Simulation summary

* SnSi$_{3}$C$_{2}$Ge$_{2}$ in Cm, +0.5% (001) biaxial strain: r2SCAN longest center-to-vertex distance in the Si coordination polyhedron 2.120 angstrom, ε$_{zz}$ (z normal to the (001) plane) -0.289 %
* Al$_{8}$C$_{3}$Si$_{3}$ in Cm, +3% (001) biaxial strain: PBEsol longest center-to-vertex distance in the Si coordination polyhedron 3.000 angstrom
* GeSiO4 in Cmmm, -2% biaxial strain in the (100) plane: PBEsol longest center-to-vertex distance in the Si coordination polyhedron 1.807 angstrom, ε$_{zz}$ (z normal to the (100) plane) 0.753 %
* GeSiN$_{2}$O in Cc, -3% (010) biaxial strain: PBEsol longest center-to-vertex distance in the Si coordination polyhedron 1.727 angstrom, ε$_{zz}$ (z normal to the (010) plane) 1.353 %
* RuCoNi$_{2}$Si$_{8}$ in Cmmm, pressure: 4 GPa: PBE longest center-to-vertex distance in the Si coordination polyhedron 2.907 angstrom, volumetric change -2.436 %
* orthorhombic distrontium silicide, -1.5% (010) biaxial strain: PBE longest center-to-vertex distance in the Si coordination polyhedron 3.832 angstrom, ε$_{zz}$ (z normal to the (010) plane) 1.111 %
* WGeSiO$_{6}$ in P2, +3% [001] uniaxial strain: PBE longest center-to-vertex distance in the Si coordination polyhedron 1.642 angstrom, average lateral strain -1.078 %
* Al$_{2}$GeSiO$_{7}$ in Cm, -0.5% (001) biaxial strain: PBE longest center-to-vertex distance in the Si coordination polyhedron 1.703 angstrom, ε$_{zz}$ (z normal to the (001) plane) 0.390 %
* coesite (silicon dioxide), +0.75% (001) biaxial strain: r2SCAN longest center-to-vertex distance in the Si coordination polyhedron 1.626 angstrom, ε$_{zz}$ (z normal to the (001) plane) -0.407 %
* RuNiSi2 in P21, -1.6% uniaxial strain along [001]: PBEsol longest center-to-vertex distance in the Si coordination polyhedron 2.906 angstrom, average lateral strain 0.530 %
* SnSiO$_{4}$ in P2$_{1}$, pressure: 2.5 GPa: PBEsol longest center-to-vertex distance in the Si coordination polyhedron 1.707 angstrom, volumetric change -18.04 %
* La$_{5}$Si$_{5}$I$_{3}$ in C2/m, -3% (001) biaxial strain: PBEsol longest center-to-vertex distance in the Si coordination polyhedron 2.451 angstrom, ε$_{zz}$ (z normal to the (001) plane) 2.924 %
* GeSi$_{2}$N$_{4}$ in Imma, -1.2% [100] uniaxial strain: PBEsol longest center-to-vertex distance in the Si coordination polyhedron 1.904 angstrom, average lateral strain 0.209 %
* W$_{2}$GeSi$_{3}$ in Amm2, -2.25% (001) biaxial strain: PBEsol longest center-to-vertex distance in the Si coordination polyhedron 2.728 angstrom, ε$_{zz}$ (z normal to the (001) plane) 1.012 %
* Ru$_{2}$GeSi in P2$_{1}$, pressure: 1.5 GPa: PBEsol longest center-to-vertex distance in the Si coordination polyhedron 2.987 angstrom, volumetric change -0.681 %
* MgSiO$_{3}$ (magnesium metasilicate) in C2/m, +1.5% (100) biaxial strain: LDA longest center-to-vertex distance in the Si coordination polyhedron 1.707 angstrom, ε$_{zz}$ (z normal to the (100) plane) -1.420 %
* CoNi$_{3}$Si$_{8}$ in Cmmm, -1.5% [001] uniaxial strain: PBE longest center-to-vertex distance in the Si coordination polyhedron 2.729 angstrom, average lateral strain 0.488 %
* PtNiSi$_{2}$ in Pmn2$_{1}$, +1.2% [100] uniaxial strain: PBEsol longest center-to-vertex distance in the Si coordination polyhedron 2.752 angstrom, average lateral strain -0.451 %
* Sn2Si3 in Cm, -2% biaxial strain in the (001) plane: r2SCAN longest center-to-vertex distance in the Si coordination polyhedron 2.613 angstrom, ε$_{zz}$ (z normal to the (001) plane) 1.387 %
* SnSi$_{3}$O$_{8}$ in Pmm2, +2% [001] uniaxial strain: PBE longest center-to-vertex distance in the Si coordination polyhedron 1.926 angstrom, average lateral strain -0.695 %
* CoNiGeSi in P2$_{1}$, -1% (010) biaxial strain: PBE longest center-to-vertex distance in the Si coordination polyhedron 2.864 angstrom, ε$_{zz}$ (z normal to the (010) plane) 1.060 %
* CoPtSi$_{2}$ in Pmc2$_{1}$, +2.25% (001) biaxial strain: PBEsol longest center-to-vertex distance in the Si coordination polyhedron 2.749 angstrom, ε$_{zz}$ (z normal to the (001) plane) -1.588 %
* PtNi$_{3}$Ge$_{2}$Si$_{2}$ in Pm, +3% (001) biaxial strain: PBEsol longest center-to-vertex distance in the Si coordination polyhedron 2.832 angstrom, ε$_{zz}$ (z normal to the (001) plane) -3.252 %
* SiGe in Imm2, -1.5% (001) biaxial strain: PBEsol longest center-to-vertex distance in the Si coordination polyhedron 2.419 angstrom, ε$_{zz}$ (z normal to the (001) plane) 1.110 %
* ZrNb$_{2}$TiSi$_{4}$ in Pmm2, pressure: 2.5 GPa: PBE longest center-to-vertex distance in the Si coordination polyhedron 3.006 angstrom, volumetric change -1.844 %
* Ge$_{3}$Si$_{5}$C$_{4}$ in Pm, +0.8% (100) biaxial strain: r2SCAN longest center-to-vertex distance in the Si coordination polyhedron 2.481 angstrom, ε$_{zz}$ (z normal to the (100) plane) -0.657 %
* HfTi$_{7}$Si$_{8}$ in Pmmm, -1.6% [010] uniaxial strain: PBEsol longest center-to-vertex distance in the Si coordination polyhedron 2.912 angstrom, average lateral strain 0.650 %
* orthorhombic platinum monosilicide in Pnma, +1% [100] uniaxial strain: PBEsol longest center-to-vertex distance in the Si coordination polyhedron 2.868 angstrom, average lateral strain -0.309 %
* PtPdSi$_{2}$ in P2$_{1}$/m, -2% (001) biaxial strain: PBEsol longest center-to-vertex distance in the Si coordination polyhedron 2.756 angstrom, ε$_{zz}$ (z normal to the (001) plane) 2.048 %
* SnSi$_{3}$C$_{4}$ in Amm2, +4.5% [001] uniaxial strain: PBE longest center-to-vertex distance in the Si coordination polyhedron 2.023 angstrom, average lateral strain -1.063 %
* HfGe$_{2}$Si$_{3}$N$_{8}$ in C2, -3% (001) biaxial strain: r2SCAN longest center-to-vertex distance in the Si coordination polyhedron 1.792 angstrom, ε$_{zz}$ (z normal to the (001) plane) 1.468 %
* SnSi$_{3}$ in Pmma: PBE longest center-to-vertex distance in the Si coordination polyhedron 2.575 angstrom